DFT results

Task: estimate the DFT (LDA) result for a two-dimensional crystal of orthorhombic ZrMoS4 (space group Pmma, orthorhombic) (1 layer) (remark: doubtful: it includes the strain energy of another functional's geometry).
Answer: E_f -1.2 eV/atom

Task: estimate the DFT (LDA) result for a two-dimensional crystal of 1T-titanium(IV) selenide (1 layer).
Answer: E_f -1.1 eV/atom

Task: estimate the SevenNet-0 (machine-learned potential) result for cubic Ag3SbO4 (space group P-43n, cubic).
Answer: E_f -0.6 eV/atom

Task: estimate the DFT-PBEsol result for alpha-cristobalite SiO2 (space group P43212).
Answer: E_f -2.9 eV/atom
In the lab, it shows a formation enthalpy of -909 kJ/mol (α-cristobalite, 298 K).

Task: estimate the rev-vdW-DF2 result for monoclinic ordered WTe0.5S0.5Se (space group Pm, monoclinic).
Answer: E_f -0.5 eV/atom

Task: estimate the DFT-r2SCAN result for monoclinic titanium orthosilicate (space group P2_1, monoclinic) (remark: doubtful: it includes the strain energy of another functional's geometry).
Answer: E_f -3.1 eV/atom

Task: estimate the PET-OMat-S (machine-learned potential) result for CoRhAg2Cu4 (space group P4/nmm).
Answer: E_f 0.2 eV/atom

Task: estimate the MACE-MPA-0 (machine-learned potential) result for monoclinic ordered In0.75Ga0.25P0.25As0.5Sb0.25 (space group Pm, monoclinic).
Answer: E_f -0.2 eV/atom

Task: estimate the SevenNet-0 (machine-learned potential) result for orthorhombic Hf3O8 (space group Cmmm, orthorhombic).
Answer: E_f -2.5 eV/atom

Task: estimate the DFT-PBE result for monoclinic InAlO3 (space group Cm, monoclinic).
Answer: E_f -2.1 eV/atom

Q: What does PW91 give for orthorhombic Mo3CoB3 (space group Cmcm, orthorhombic) (remark: doubtful: it includes the strain energy of another functional's geometry)?
A: The E_f is -0.5 eV/atom.

Task: estimate the MACE-MPA-0 (machine-learned potential) result for monoclinic Y3LuO6 (space group Cm, monoclinic).
Answer: E_f -3.7 eV/atom

Q: What does SevenNet-l3i5 (machine-learned potential) give for a two-dimensional crystal of monoclinic ReWS4 (space group Pm, monoclinic) (1 layer) (remark: doubtful: it includes the strain energy of another functional's geometry)?
A: The E_f is -0.6 eV/atom.

Task: estimate the r2SCAN+D3(BJ) result for tetragonal B2PN (space group P-4m2, tetragonal).
Answer: E_f -0.4 eV/atom

Q: What does PET-MAD-S 1.6 (machine-learned potential) give for monoclinic GeSSe (space group P2_1/m, monoclinic) (remark: doubtful: it includes the strain energy of another functional's geometry)?
A: The E_f is -0.2 eV/atom.

Task: estimate the DFT-PBEsol result for molybdomenite (lead(II) selenite).
Answer: E_f -1.1 eV/atom
In experiments on it, the formation enthalpy is -532.08 kJ/mol, or -1.1029 eV/atom (single crystal, 298 K, solution calorimetry).

Task: estimate the DFT-PBEsol result for trigonal RhAsI (space group P3m1, trigonal) (remark: doubtful: it includes the strain energy of another functional's geometry).
Answer: E_f -0.3 eV/atom

Q: What does DFT-PBE give for tetragonal Fe2As (space group P4/nmm)?
A: The E_f is -0.1 eV/atom.

Task: estimate the DFT-r2SCAN result for GaAlSbAs (space group Cm) (remark: doubtful: it includes the strain energy of another functional's geometry).
Answer: E_f -0.4 eV/atom

Q: What does SCAN give for a sheet of HfZr2TiS8 (remark: doubtful: it includes the strain energy of another functional's geometry)?
A: The E_f is -1.7 eV/atom.

Task: estimate the DFT-PBEsol result for chalcopyrite copper aluminium disulphide (space group I-42d, tetragonal).
Answer: E_f -0.8 eV/atom

Q: What does PET-OMat-S (machine-learned potential) give for ZrPdNi2Si4 (space group Pm)?
A: The E_f is -0.5 eV/atom.

Task: estimate the DFT-PBEsol result for orthorhombic Hf2Zr2NbC3N2 (space group Imm2, orthorhombic).
Answer: E_f -1.3 eV/atom

Q: What does DFT-PBEsol give for tetragonal dinickel boride (space group I4/mcm, tetragonal)?
A: The E_f is -0.4 eV/atom.
Experimentally, Ni2B (I4/mcm) has a formation enthalpy of -63.8 kJ/mol (tetragonal, 298 K).